{"compound": "ZnGeSn2O6", "space_group": "R3", "method": "HSE06", "computed largest Eg near the Fermi energy [eV]": 2.108, "computed gap between the highest occupied and lowest unoccupied levels [eV]": 2.108}
{"compound": "VCoSi (0 0 1) surface", "space_group": "Pnma", "system": "slab thickness = 6.8 Å", "method": "PBEsol", "near-Fermi-level density of states (DOS, window half-width ≈ 0.2 eV) [states/eV per atom]": 1.268}
{"compound": "ordered In0.4Ga0.6As0.8Sb0.2", "space_group": "Cm", "system": "neutral interstitial copper, 30-atom host supercell", "method": "r²SCAN+rVV10", "computed largest Eg near the Fermi energy [eV]": 0.209, "computed gap between the highest occupied and lowest unoccupied levels [eV]": 0.000}
{"compound": "V3Fe", "space_group": "Pm-3n", "system": "iron-site aluminum, site fraction 1/8", "method": "HSE06", "near-Fermi-level density of states (DOS, window half-width ≈ 0.4 eV) [states/eV per atom]": 0.518}